rev-vdW-DF2 gives cyclo[C(CHCH2)CHCHCHCH] adsorbed on Rh(111) a shortest C–Rh bond length between adsorbate and surface of 2.11 Å and a maximum C–C bond distance in the adsorbate of 1.48 Å.